Computed values

NbRu2Ga (Fm-3m), on the lattice of VRu2Ga | HSE06 hybrid DFT | calculated band-gap energy 0.0 eV
Ta6NiPt3 (Amm2), +1.5% biaxial strain in the (100) plane | mBEEF | calculated band-gap energy 0.0 eV
Y4InAl (P-6m2), on the lattice of Sc4InAl | r2SCAN meta-GGA | calculated band-gap energy 0.0 eV
TaFeIr2 (I-4m2) | WC (remark: not the ground state) | calculated band-gap energy 0.0 eV